Simulation summary

zinc-blende Si₀.₅Ge₀.₅ (space group F4̄3m), vacancy–boron complex (V_Ge–B_Ge), ordered compound, not a random alloy, M_tot(q = -1) = 0 μB, M_tot(q = -2) = 1 μB, q = -1 in a local, not global, energy minimum by DFT-HSE06 (remark: the same atoms are lower as another defect; the spin is unsure; the pair isn't bound at some charges) => transition level ε(2-/1-) measured from the VBM 0.65 eV, transition level ε(2-/1-) measured down from the CBM 0.44 eV